DFT results

According to PW91, the (110) face of germanium (Ge) (Ia-3) (7.4 Å thick hydrogen-passivated film) has a calculated electronic band gap of 0.4 eV. According to DFT (PBE), In8AlGaP6As4 (P1) has a calculated electronic band gap of 0.2 eV. In experiments on Hf0.5Ti0.5O2 (orthorhombic, Pbcn), the optical gap is 3.42 eV (nanostructure, nanocrystalline sputtered film, allowed indirect transition, optical transmission). According to DFT (PBE), the (100) face of ordered Hf0.5Ti0.5O2 (P-42_1m) (thickness t = 4.7 Å) has a calculated electronic band gap of 3.8 eV. According to DFT (PBEsol), CoNiO3 (R3c) has a calculated electronic band gap of 0.0 eV. At the DFT (PBE) level, a two-dimensional (2D) nanosheet of HfSn3Se2S6 shows a calculated electronic band gap of 0.7 eV. At the WC level, Si2GeS6 (C2) shows a calculated electronic band gap of 1.7 eV. In experiments on bulk Te (hexagonal, P3121), the band gap is 0.33 eV. According to HSE03, the (0001) surface of trigonal Te (P3121) (9.9 Å film) has a calculated electronic band gap of 0.0 eV. According to HSE06@PBE, a sheet of PbPTe3 (R-3) (1 layer) has a calculated electronic band gap of 1.6 eV.